Crystal, Case, Theory, Remark, Result
Ru(0001) with a terrace Cl density of 1.0 per nm², "etch step *RuOCl + *Cl → RuOCl2(g) (the Ru is an adatom, and takes Cl from the terrace), 1.01 nm² surface cell", r2SCAN+rVV10, not checked against measurements; the open-shell product is less sure, overall reaction energy to the desorbed products 6.06 eV; desorption energy of the gaseous reaction product 5.14 eV
Mo(110) with a terrace Cl density of 3.6 per nm², "etch step *MoOCl2 + *Cl → MoOCl3(g) (the Mo is an adatom, and takes Cl from the terrace), 1.12 nm² surface cell", rev-vdW-DF2//r2SCAN+rVV10, not checked against measurements; the product is barely a minimum, surface reaction energy before product desorption 0.74 eV